Compound; Functional; Remark; Result
MgAg(111)/Ti5Al2C3(0001) junction; r2SCAN+rVV10; -; "work of separation 2.92 J/m²; shortest distance across 2.75 Å; contact potential -0.90 eV"
HfSiO4(100)/KMgF3(100) junction; r2SCAN+rVV10; -; "work of separation 1.17 J/m²; shortest distance across 1.92 Å; interface dipole 1.79 eV"
ZrAl3(101)/RbErS2(10-14) junction; r2SCAN+rVV10; this method failed a lab check: work of separation; work of separation 1.02 J/m²
TiO(20-1)/SrMg(100) junction; r2SCAN+rVV10; -; "work of separation 1.44 J/m²; shortest distance across 2.09 Å; contact potential -0.61 eV"